## orthorhombic MnCoAlB2 (010) (space group #38), d_slab = 8.7 Å
GGA-PBEsol results
surface formation energy: 3.3 J/m^2

## ScSbTe (space group I4/mmm), (100) surface, 6.2 Å film
GGA-PBEsol results
surface formation energy: 0.8 J/m^2

## Sc2Au6In (space group C2/m), (100) surface, 8.7 Å film
MACE-MPA-0 (machine-learned potential) results
surface formation energy: 1.1 J/m^2

## NiAs-type titanium(II) selenide (11-20), d_slab = 8.4 Å
GGA-PBEsol results
surface formation energy: 1.2 J/m^2

## tetragonal RhPtCu4 (110) (space group #123), d_slab = 7.7 Å
AM05 results
remark: doubtful: it includes the strain energy of another functional's geometry
surface formation energy: 2.3 J/m^2

## orthorhombic Ta6RhPt5 (001) (space group #71), d_slab = 5.9 Å
HSE results
remark: doubtful: it includes the strain energy of another functional's geometry
surface formation energy: 2.8 J/m^2

## cubic CaSnF6 (001) (space group #225), d_slab = 12.7 Å
PET-OMat-S (machine-learned potential) results
surface formation energy: 0.3 J/m^2

## hexagonal Ru2Co (11-20) (space group #187), d_slab = 5.3 Å
GGA-PBEsol results
surface formation energy: 3.5 J/m^2

## tetragonal CoNi2Cu2Al5 (110) (space group #99), d_slab = 8.2 Å
optPBE-vdW results
remark: doubtful: it includes the strain energy of another functional's geometry
surface formation energy: 1.4 J/m^2

## tetragonal La3GeN (100) (space group #127), d_slab = 10.5 Å
r²SCAN results
surface formation energy: 0.7 J/m^2

## orthorhombic RbLiBr2 (100) (space group #71), d_slab = 6.4 Å
r²SCAN+D3(BJ) results
surface formation energy: 0.3 J/m^2

## orthorhombic Ti3MoPt (001) (space group #63), d_slab = 6.6 Å
r²SCAN+SOC results
remark: doubtful: it includes the strain energy of another functional's geometry
surface formation energy: 2.3 J/m^2

## Ti6ZnAs2 (space group P-62m), (10-10) surface, 5.9 Å film
r²SCAN+D3(BJ) results
surface formation energy: 2.5 J/m^2

## monoclinic Cd2SeTe (010) (space group #8), d_slab = 4.5 Å
HSE results
surface formation energy: 0.2 J/m^2

## tetragonal Ni2AuCu (100) (space group #119), d_slab = 7.3 Å
BEEF-vdW results
remark: doubtful: it includes the strain energy of another functional's geometry
surface formation energy: 1.5 J/m^2

## tetragonal MoPt (101) (space group #123), d_slab = 6.8 Å
GGA-PBEsol results
surface formation energy: 2.5 J/m^2